Simulation summary

| formula | symmetry | system | functional | remark | result |
|---|---|---|---|---|---|
| In<sub>2</sub>Cd | I4/mmm | keeping the Hg<sub>2</sub>Cd lattice | SCAN | doubtful | mean Fermi velocity ⟨v<sub>F</sub>⟩ 12.99 10⁵ m/s |
| TiSe<sub>2</sub> | P-3m1 | keeping the SnSe<sub>2</sub> lattice | TPSS | - | mean Fermi velocity ⟨v<sub>F</sub>⟩ 2.006 10⁵ m/s |
| AlSb | Pm-3m | - | PBEsol | doubtful | mean Fermi velocity ⟨v<sub>F</sub>⟩ 13.24 10⁵ m/s |
| DyTlSeTe | R3m | - | PBE | - | mean Fermi velocity ⟨v<sub>F</sub>⟩ 0.723 10⁵ m/s; maximum spin magnetic moment on a single atom 4.717 μB |
| L12 TiPd<sub>3</sub> | - | - | WC | - | mean Fermi velocity ⟨v<sub>F</sub>⟩ 2.508 10⁵ m/s; G<sub>H</sub> 100.7 GPa; Hill-averaged Young's modulus 260.3 GPa; C11 306.1 GPa; C12 159.3 GPa; C44 124.5 GPa |
| AuInSe<sub>2</sub> | P3m1 | - | PW91 | doubtful | mean Fermi velocity ⟨v<sub>F</sub>⟩ 3.734 10⁵ m/s |
| KLaH<sub>2</sub> | P-3m1 | - | PBEsol | - | mean Fermi velocity ⟨v<sub>F</sub>⟩ 2.781 10⁵ m/s |
| MoN | C2/m | - | LDA | - | mean Fermi velocity ⟨v<sub>F</sub>⟩ 4.743 10⁵ m/s |
| L21 FeCo<sub>2</sub>Ge | - | - | PBE | - | mean Fermi velocity ⟨v<sub>F</sub>⟩ 2.843 10⁵ m/s; maximum spin magnetic moment on a single atom 2.846 μB |
| Nb<sub>2</sub>PtCu | P4/mmm | - | LDA | doubtful | mean Fermi velocity ⟨v<sub>F</sub>⟩ 3.049 10⁵ m/s |
| IrAl<sub>3</sub> | P-6m2 | - | r2SCAN+rVV10 | doubtful | mean Fermi velocity ⟨v<sub>F</sub>⟩ 5.695 10⁵ m/s |
| PdAu | R-3m | under biaxial strain of +1% in the (0001) plane, other dimensions fixed | PBEsol | - | mean Fermi velocity ⟨v<sub>F</sub>⟩ 4.892 10⁵ m/s; E<sub>strain</sub> 3.897 meV per atom; average in-plane stress (σ<sub>xx</sub> + σ<sub>yy</sub>)/2 (tensile > 0) 3.837 GPa |
| BiGaAsSb | R3m | - | PBE | doubtful | mean Fermi velocity ⟨v<sub>F</sub>⟩ 10.59 10⁵ m/s |
| CoAg<sub>2</sub>Cu | Pmm2 | -1.5% (001) biaxial strain | PBEsol | doubtful | mean Fermi velocity ⟨v<sub>F</sub>⟩ 2.770 10⁵ m/s |
| MnCoPtNi | Pmmm | -1.5% (100) biaxial strain | PBEsol | - | mean Fermi velocity ⟨v<sub>F</sub>⟩ 2.603 10⁵ m/s; maximum spin magnetic moment on a single atom 2.739 μB; E<sub>strain</sub> 6.282 meV per atom; average in-plane stress (σ<sub>xx</sub> + σ<sub>yy</sub>)/2 (tensile > 0) -5.778 GPa |
| NiCu<sub>2</sub> | I4/mmm | -0.8% (001) biaxial strain | PBE | - | mean Fermi velocity ⟨v<sub>F</sub>⟩ 4.491 10⁵ m/s; E<sub>strain</sub> 0.630 meV per atom; average in-plane stress (σ<sub>xx</sub> + σ<sub>yy</sub>)/2 (tensile > 0) -1.144 GPa |